## tantalum vanadium nitride TaV2N (C2/m), (001) facet, thickness t = 8.4 Å
MACE-MPA-0 (machine-learned potential) results
E_surf: 2.77 J/m^2